Calculated properties

| Compound | Symmetry | Theory | Remark | avg. NN distance at the Au site (2 neighbors) [angstrom] |
|---|---|---|---|---|
| Au5In3O4 | No. 8 | rev-vdW-DF2 | - | 2.057 |
| Cu7AuO4 | No. 10 | GGA-PBEsol | - | 2.043 |
| delafossite AlAuO2 | No. 166 | DFT-LDA | doubtful | 2.082 |